DFT results

| Crystal | Space group | Case | Functional | Result |
|---|---|---|---|---|
| CaMgSb<sub>2</sub> | - | (100) thin film, t<sub>film</sub> ≈ 9 Å, surface ∥ parent {100}_tet, Zn replacing the outermost Mg | HISS | electron affinity 3.90 eV |
| La<sub>2</sub>Cu<sub>2</sub>O<sub>5</sub> | C2/m | (100) surface, thickness t = 12.2 Å | r²SCAN | electronic density of states near the Fermi level (within about 0.2 eV) 0.264 states/eV per atom |